Calculated properties

compound & system & functional & remark & wave number (harmonic) [cm-1] \\
\hline
OH-terminated α-cristobalite SiO2(101) with 4.9 single Si-OH groups per nm² & loss peak (mostly the O-H stretch of weakly hydrogen-bonded OH bonded to Si; the lower in wavenumber of 2 such) in the infrared difference spectrum (after less before, reacting groups only, field normal to the surface, 20 cm-1 line width) of the step O-MoOCl3* + H → O-MoOCl2* + HCl (earlier: MoOCl4 binds at O-H and loses Cl as HCl), in-plane cell area of 1.6 nm² & r²SCAN+rVV10 & such values missed their lab check in r2SCAN+rVV10; the product may have lower forms & 3751 \\
β-Si3N4(0001) (NH2: 6.0 nm⁻², NH: 6.0 nm⁻²) & band of the bend of NH bonded to two B and Si (mixed with the bend of NH bonded to two Si; the lower in wavenumber of 2 such; one mode per cell) at the reacting site after the step N-H* + B2H6 → N-B2H5* + H2, in-plane cell area of 1.5 nm² & PBEsol & such values missed their lab check in r2SCAN+rVV10; the product may have lower forms & 1164 \\